Computed values

transition-state theory on optB88-vdW//r²SCAN+rVV10 run on bare Mo(110), reaction SiMe(NMe2)3 → C7H20N3Si* + H* (by C-H scission; SiMe(NMe2)3 = tris(dimethylamino)(methyl)silane), 1.12 nm² cell, gas at 10 Pa (remark: r2SCAN+rVV10 missed its lab check on sticking probabilities; assumes that the H is carried off; with estimated vibrations) finished: common logarithm of the net per-site reaction rate in s⁻¹ at 150 °C, competition from other reactions ignored = 4.3, common logarithm of the net per-site reaction rate in s⁻¹ at 250 °C, competition from other reactions ignored = 4.2, common logarithm of the net per-site reaction rate in s⁻¹ at 350 °C, competition from other reactions ignored = 3.8, common logarithm of the net per-site reaction rate in s⁻¹ at 450 °C, competition from other reactions ignored = 2.8
r²SCAN on HSE06 geometries run on sinoite (disilicon dinitride oxide), oxygen divacancy (Vac_{O}–Vac_{O}), charge -1, spin 1/2, about Cs symmetry, nucleus: Si with 3 N at 1.76 to 1.80 Å and 1 Si at 2.44 Å, 2.85 Å from the atom with the most spin, mean of 2 alike finished: net unpaired spin inside the atomic Voronoi polyhedron = 0.148 electrons
HSE run on ordered PbZr0.5Ti0.5O3 in R3m, #160, Ru interstitial (Ru_{i}) (remark: a lower state may be missing; less sure for a partly filled d or f shell; the host's gap is unsure; this method missed its lab check) finished: charge-state transition level (5+/4+) referenced to the VBM = 0.71 eV, charge-state transition level (5+/4+) under the CBM = 3.22 eV, charge-state transition level (2+/+) referenced to the VBM = 2.23 eV, charge-state transition level (2+/+) under the CBM = 1.70 eV, charge-state transition level (+/0) referenced to the VBM = 2.75 eV, charge-state transition level (+/0) under the CBM = 1.18 eV
r²SCAN+rVV10 run on Si(111) with one H on each top Si atom, etch step (*Si)GeH2F + HF(g) → *SiH + GeH2F2(g) (HF breaking the last Ge-Si back bond), cell area 1.15 nm² finished: ΔZPE of activation from the adsorbed state = -0.13 eV, difference in zero-point vibrational energy between the transition state and the separated reactants = -0.06 eV, ZPE correction to E_ads before reaction = 0.07 eV, ZPE(separated products) − ZPE(separated reactants) = 0.01 eV
r²SCAN run on MnP-type nickel monosilicide in Pnma, #62, Zn at the Ni position (Zn_{Ni}) (remark: not checked against measurements) finished: lowest principal elastic dipole moment (positive sign: defect expands the lattice) = 4.4 eV, intermediate eigenvalue of the elastic dipole tensor (positive for lattice expansion) = 7.3 eV, P1 (elastic dipole principal values ordered P1 ≥ P2 ≥ P3, positive for dilatation of the crystal) = 8.6 eV
r²SCAN+rVV10//rev-vdW-DF2 run on cyclic adsorbate cyclo[C(CH2CH3)CH2CH2CHCHCH] on a Ru(10-11) slab (remark: the same calculation in rev-vdW-DF2 missed its lab check on binding energies) finished: harmonic ΔG_ads at 200 °C, 10 Pa = -1.95 eV, harmonic ΔG_ads at 300 °C, 10 Pa = -1.65 eV, harmonic ΔG_ads at 400 °C, 10 Pa = -1.35 eV
r²SCAN run on an extra Co atom in hydrogenated amorphous silicon nitride (SiN:H) with 20% H, charge 0, mean over cells' lowest sites (remark: the glass is a bond-switching model) finished: Co Bader charge = 0.20 e, total spin magnetic moment = 1 μB
ωB97M(2)//PBE0-D3(BJ) run on gas-phase reaction La(OtBu)3 + H2O → La(OH)(OtBu)2 + tBuOH (remark: not checked against measurements) finished: molar enthalpy of reaction, Δ_rH_m, at 298 K = 11.2 kJ mol⁻¹
DD-RSH-CAM run on 2H-MoTe2 in P63/mmc, interstitial F (remark: a lower state may be missing; this method missed its lab check) finished: maximum stable charge state, q_max = 1 e, lower end of the stable charge-state range = -1 e
rev-vdW-DF2 run on stepped Ir(211) slab with one C-for-Ir substitution in its topmost atomic plane, optimized geometry has C off its nominal site (remark: this method missed its lab check on pure metals) finished: reaction energy for C substitution on the Ir site, consuming CH4(g) and producing 2 H2(g) and Ir(s) = 1.73 eV, segregation energy E_seg with respect to the same type of site at a depth of 4.6 Å (negative if this site is favoured) = -2.57 eV
RPBE + Boltzmann transport with electron-phonon scattering run on NiAs-type palladium monotelluride (remark: the same calculation in r2SCAN missed its lab check; may not be converged) finished: phonon-limited electrical resistivity along a at 295 K = 34.4 μΩ cm, phonon-limited electrical resistivity along c at 295 K = 23.0 μΩ cm, electron-phonon resistivity ρe-ph at 295 K (inverse of the orientationally averaged conductivity) = 29.5 μΩ cm, EMFP at 295 K (ρλ product / phonon-limited resistivity) = 3.81 nm
r²SCAN run on carbon (C) in Fd-3m, #227, sheared along [11-2] on (111), cell otherwise free to relax (remark: this method missed its lab check) finished: theoretical strength in shear τth (first local maximum of the Cauchy stress) = 96.9 GPa, ratio of ideal shear strength to shear modulus = 0.184
PBE0-D3(BJ)//ωB97X-D3(BJ) run on electron-impact dissociative attachment of OsBr2 gas forming OsBr and Br⁻ (remark: not checked against measurements; includes a large, rough spin-orbit shift) finished: thermochemical threshold at 0 K = 0.32 eV
r²SCAN run on boron nitride (BN) in F-43m, #216, V_N at the (111) CTB (coherent twin boundary), rotational twin, charge state +1 (remark: not checked against measurements) finished: dopant segregation energy at the site closest to the fault plane, taken from the side of the polar fault with the lower dopant energy, negative values meaning segregation is favored = 0.177 eV, dopant segregation energy at the most favorable site near the fault, taken from the side of the polar fault with the lower dopant energy, negative values meaning segregation is favored = 0.044 eV
GGA-PBEsol run on Pt2Al3 in P-3m1, #164, r²SCAN geometry finished: vF (Fermi-surface average) = 10.3 ×10⁵ m/s
r²SCAN+rVV10 run on amorphous phosphosilicate with a 1:8 phosphorus-to-silicon atom ratio (represented by Si32P4O74), reaction P-O + HF → P-F + H-O of one molecule with one P-O bond, one representative bond, r = 1.55 Å, attacked atom P (neighbors O ×4), leaving atom O (neighbors P ×1, Si ×1, bond angle 147°) (remark: this method missed its lab check on reaction energies; the glass is a bond-switching model) finished: change in Gibbs free energy on reaction at 1 bar per gaseous species and 25 °C = 0.38 eV, change in Gibbs free energy on reaction at 1 bar per gaseous species and 400 °C = 0.96 eV, change in Gibbs free energy on reaction at 1 bar per gaseous species and 900 °C = 1.70 eV
r²SCAN with semicore states run on amorphous In-Ga-Zn oxide (In:Ga:Zn = 5:1:6), In atom (bonded to 6 O at 2.15 to 2.32 Å), defect-free, quenched sample 1 (remark: such values missed their lab check, which had only other elements; a learned potential made the glass) finished: ¹¹⁵In NMR quadrupolar coupling parameter C_Q = 126 MHz
PBE0-D3(BJ) on r²SCAN+rVV10 geometries run on amorphous phase of Al2O3, reaction Al-O + H2 → Al-H + H-O of one molecule with one Al-O bond, averaged over 3 representative bonds (remark: barely checked against measurements; a learned potential made the glass; probably about 0.2 eV too low, to judge by coupled cluster on molecules; the search is unsure in glasses with a metal; many such bonds gave no path; at some sites the attacked bond doesn't fully break; at some sites a higher saddle may lie on the way) finished: E(TS) − E(free molecule) − E(empty glass) = 2.54 eV
r²SCAN+rVV10 run on amorphous Al2SiO5, one H2 molecule, at one cell's lowest site, centred 2.68 Å from the nearest atom of the undisturbed glass, closest contact H to O 2.50 Å, at rest (remark: a learned potential made the glass) finished: harmonic vibrational frequency of the guest's highest mode with the glass atoms frozen = 4300 cm-1, 2nd highest guest harmonic frequency in the frozen-host approximation = 500 cm-1, 3rd highest guest harmonic frequency in the frozen-host approximation = 440 cm-1, 4th highest harmonic eigenfrequency of the guest with the glass immobilised = 330 cm-1, 5th highest harmonic eigenfrequency of the guest with the glass immobilised = 240 cm-1, 6th highest harmonic eigenfrequency of the guest with the glass immobilised = 170 cm-1
rev-vdW-DF2//r²SCAN+rVV10 run on hydroxylated bixbyite In2O3(111), with 3.4 bridging OH per nm², etch step HF(g) → F (on 1 In) + H (on 1 O) (HF splitting its H-F bond, starting over In and O), in-plane cell area of 1.78 nm² (remark: not checked against measurements) finished: ΔE_ads prior to reaction (< 0 when bound) = -0.95 eV, product energy minus the sum of the isolated reactant energies = -1.29 eV
ωB97X-D3(BJ) run on the transition state of the gas-phase ligand exchange MoOCl4 + SiH2I2 → MoOCl3I + SiH2ClI, singlet path finished: length of the breaking Mo–Cl bond = 2.72 Å, Mayer bond order for the Mo-Cl bond being cleaved = 0.46, length of the breaking Si–I bond = 2.67 Å, Mayer bond order for the Si-I bond being cleaved = 0.67, Mo-I distance (forming bond) = 2.78 Å, Mayer bond index for the forming Mo-I bond = 0.80
PBEsol on rescaled r²SCAN geometries (VASP) run on indium(III) antimonide (InSb) in F-43m, #216, Se_Sb at the (111) intrinsic stacking fault, net charge +1 e (remark: not checked against measurements; uncertain by about 0.005 eV from the potential step across the fault) finished: dopant segregation energy at the site closest to the fault plane, taken from the side of the polar fault with the lower dopant energy, negative values meaning segregation is favored = -0.018 eV
r²SCAN run on a-In–Ga–Zn–O with cation ratio In:Ga:Zn = 4:2:3, Zn atom (bonded to 4 O at 1.93 to 2.02 Å), no defects, quench #6 (remark: such values missed their lab check; a learned potential made the glass; the sign means little, as η is near 1) finished: electric quadrupole interaction constant C_Q(⁶⁷Zn) = -13.9 MHz, EFG asymmetry parameter η = 0.95
B3LYP-D4/C-PCM run on HF2⁻-induced Si–C bond scission in Si(CH3)3–CH3 (low-k OSG cluster model) in aqueous solution, direct reaction in 1 M etchant without forming an adduct, 3 extra explicit solvent waters (remark: this method missed its lab check; B3LYP-D4 and ωB97M-V disagree, so the saddle may be misplaced) finished: Gibbs free energy at 25 °C of the upper point relative to the lower point (points taken from the ωB97M-V barrier) = 204.1 kJ mol⁻¹
HISS run on low quartz (silicon dioxide), Pt at the Si position (Pt_{Si}), net spin moment: 1 μB for charge -3, 0 μB for charge -4 (remark: one charge is never the lowest (negative U); an unsure charge correction; one vibration describes it poorly; such barriers missed their lab check, and real ones can be far lower) finished: classical electron trapping barrier from configuration-coordinate potential energy curves, defect charge -3 before capture = 0.04 eV, nonradiative electron capture barrier in the Marcus approximation, charge state -3 before capture = 0.04 eV
ωB97M-V/SMD//B3LYP-D4 with no outer waters run on complex formation step NH3 + [Y(H2O)8]³⁺ ⇌ [Y(NH3)(H2O)7]³⁺ + H2O in aqueous medium (remark: this method missed its lab check; the method's mean absolute error on like measurements is 8.1 log units) finished: log10 of the association constant at 25 °C = 1.5, standard molar Gibbs energy of reaction at 25 °C = -8.5 kJ mol⁻¹
rev-vdW-DF2 with HSE06 band edges run on orthorhombic tritantalum pentanitride, Li interstitial (Li_{i}), atoms exchanged with reservoirs of the pure elements (remark: a lower state may be missing; not checked against measurements) finished: formation energy (EF = Eg/2) = -2.03 eV, favoured charge state with the Fermi energy at the middle of the band gap = 1 e
ωB97X-D3(BJ) run on gaseous Nb(NH2)5⁻, doublet, anion of: pentaamidoniobium finished: minimum Nb–N distance between central atom and ligand = 2.041 Å, longest Nb(center)–N(ligand) distance = 2.090 Å, smallest ∠(N–Nb–N) = 88 deg, widest N–Nb–N angle = 169 deg
r²SCAN run on amorphous In-Ga-Zn oxide (In:Ga:Zn = 2:1:1), O atom (bonded to 2 In and 1 Zn; 2.97 Å from the defect) at interstitial H (charge -1; as a hydroxyl; nearest metals Zn at 2.4 Å, Zn at 2.5 Å, In at 2.6 Å, In at 2.8 Å and In at 3.0 Å) (remark: such values missed their lab check; a learned potential made the glass; metals trap two of the electrons, and in HSE06 such forms are almost never as stable as charge +1) finished: ¹⁷O NMR quadrupolar coupling parameter C_Q = 4.94 MHz, EFG asymmetry parameter η = 0.59
r²SCAN+rVV10 run on gadolinium-doped wurtzite Ga0.75Sc0.25N (4.17% of cation sites), zero external stress, random alloy modelled by one Ga34Sc12Gd2N48 SQS (remark: not checked against measurements) finished: piezoelectrically stiffened longitudinal sound velocity along the c axis = 7.03 km/s
HSE06 (partly with r²SCAN force constants) + T-matrix and Boltzmann transport run on 3C-carborundum in F-43m, #216, Be at the C position (Be_{C}), charge q = 0, 2S = 2, n_def = 1×10²⁰ cm⁻³, T = 300 K, BTE-RTA (remark: the same calculation in r2SCAN missed its lab check; leaves out scattering by the defect's spin or reorientation; may not be converged in the phonon mesh; from a small supercell, whose images affect the defect strongly) finished: frequency up to which the spectral thermal conductivity integrates to 50% of κ_lat = 1.9 THz, phonon mean free path at 50% cumulative thermal conductivity = 2800 nm
harmonic transition-state theory on r²SCAN+rVV10//rev-vdW-DF2 run on cleavage of Pt(CH3)3* into Pt(CH3)2* and CH3* on PtSi(011) terminated by Si (axis convention b < a < c) (remark: the same calculation in rev-vdW-DF2 missed its lab check on barriers; a pose with a barely broken bond is lower; no saddle was found on the path) finished: 300 °C reverse rate constant per site at unit coverages, log10(k/s⁻¹) = -2.8